Crystal  Symmetry  Functional  Density of states effective mass for electrons [m_0]  Effective density of states in the conduction band at 300 K [per cm³]  Energy separation to the next conduction band [eV]  m_h* [m_0]  Effective hole mass for density of states calculations [m_0]  Effective density of states at the valence band edge at 300 K [per cm³]
Bi3LuO6  R-3, no. 148  r²SCAN  1.3  3.9e+19  0.36  2.1  4.0  2e+20